First-principles data

Within r²SCAN, RhInO₃ (No. 62) is found to have a bandgap pressure coefficient α_P of 21.4 meV/GPa, a calculated slope of E_g versus the natural logarithm of volume of -4.35 eV, a calculated dE_g^dir/d ln V of -4.35 eV and a bulk modulus of 203 GPa.
IrInSr₂O₆ (No. 14) was studied in r²SCAN, where its bandgap pressure coefficient α_P equals -7.3 meV/GPa, its calculated slope of E_g versus the natural logarithm of volume equals 1.16 eV, its calculated dE_g^dir/d ln V equals 0.90 eV, its relative change in magnetic moment per unit volumetric strain, (dM/M)/(dV/V) equals 0.20 and its bulk modulus equals 158 GPa.